First-principles data

- amorphous In-Ga-Zn oxide (In:Ga:Zn = 1:4:1), O atom (bonded to 2 Ga and 1 Zn; 3.59 Å from the defect) at interstitial H (charge -1; as a hydroxyl; nearest metals Ga at 2.3 Å, Zn at 2.6 Å, Ga at 2.6 Å, In at 2.8 Å and Zn at 2.9 Å): LAK on r²SCAN geometries (remark: such values missed their lab check; a learned potential made the glass; metals trap two of the electrons, and in HSE06 such forms are almost never as stable as charge +1; includes a lasting rearrangement of the glass) quadrupole coupling C_Q of ¹⁷O 4.29 MHz
- amorphous oxide of Ga and Zn in the atomic ratio 5:1, O atom (bonded to 3 Ga; 3.10 Å from the defect) at interstitial H (charge -1; as a hydroxyl; nearest metals Ga at 2.5 Å, Zn at 2.5 Å, Ga at 2.6 Å, Ga at 2.7 Å and Ga at 2.9 Å): r2SCAN meta-GGA (remark: such values missed their lab check; a learned potential made the glass; metals trap two of the electrons) quadrupole coupling C_Q of ¹⁷O 5.68 MHz, field-gradient asymmetry η 0.39
- amorphous 1:3:2 indium-gallium-zinc oxide, O atom (bonded to 1 In, 1 Ga and 1 Zn; 3.60 Å from the defect) at an O vacancy holding two H (charge 0; as two H on metals; the missing O was bonded to 1 Ga and 3 Zn; nearest metals Zn at 1.7 Å, Zn at 2.0 Å, Ga at 2.3 Å, Zn at 2.9 Å and Ga at 3.2 Å): r2SCAN meta-GGA (remark: such values missed their lab check; a learned potential made the glass) quadrupole coupling C_Q of ¹⁷O 5.54 MHz, field-gradient asymmetry η 0.24
- amorphous Ga-Zn oxide (Ga:Zn = 2:1), O atom (bonded to 2 Ga and 1 Zn; 3.90 Å from the defect) at interstitial H (charge -1; as a hydroxyl; nearest metals Ga at 2.4 Å, Zn at 2.4 Å, Zn at 2.5 Å, Ga at 3.0 Å and Ga at 3.4 Å): HSE06 on r²SCAN geometries (remark: such values missed their lab check; a learned potential made the glass; metals trap two of the electrons; includes a lasting rearrangement of the glass) quadrupole coupling C_Q of ¹⁷O 6.22 MHz
- amorphous 2:1:3 indium-gallium-zinc oxide, O atom (bonded to 1 In and 3 Zn at 1.93 to 2.23 Å), quenched sample no. 6, free of defects: r2SCAN meta-GGA (remark: such values missed their lab check; a learned potential made the glass) quadrupole coupling C_Q of ¹⁷O -2.81 MHz, field-gradient asymmetry η 0.80
- amorphous 3:1:2 indium-gallium-zinc oxide, O atom (bonded to 3 In; 3.09 Å from the defect) at an O vacancy holding two H (charge 0; as two H on metals; the missing O was bonded to 2 In, 1 Ga and 1 Zn; nearest metals In at 2.0 Å, In at 2.2 Å, Ga at 2.3 Å, Zn at 2.8 Å and Ga at 3.3 Å): r2SCAN meta-GGA (remark: such values missed their lab check; a learned potential made the glass; includes a lasting rearrangement of the glass) quadrupole coupling C_Q of ¹⁷O 4.24 MHz, field-gradient asymmetry η 0.41
- amorphous In-Ga oxide (In:Ga = 1:1), O atom (neighbours In at 2.04 Å (which has 6 O), In at 2.08 Å (7 O), In at 2.10 Å (3 O); 2.97 Å from the defect) at an O vacancy with one H 2.5 Å away (charge -1; as H on metal; the missing O was bonded to 3 In; the metals nearest to the vacant site are In at 1.6 Å, In at 1.9 Å, In at 2.2 Å, Ga at 3.2 Å and In at 3.5 Å): r2SCAN meta-GGA (remark: such values missed their lab check; a learned potential made the glass; metals trap two of the electrons, and in HSE06 such forms are almost never as stable as charge +1) quadrupole coupling C_Q of ¹⁷O 4.24 MHz, field-gradient asymmetry η 0.35
- amorphous 3:2:1 indium-gallium-zinc oxide, O atom (bonded to 1 In, 1 Ga and 2 Zn; 2.70 Å from the defect) at interstitial H (charge -1; as a hydroxyl; nearest metals Zn at 2.4 Å, Zn at 2.6 Å, Ga at 2.7 Å, In at 2.7 Å and In at 3.0 Å): r2SCAN meta-GGA (remark: such values missed their lab check; a learned potential made the glass; metals trap two of the electrons, and in HSE06 such forms are almost never as stable as charge +1; includes a lasting rearrangement of the glass) quadrupole coupling C_Q of ¹⁷O 2.13 MHz, field-gradient asymmetry η 0.73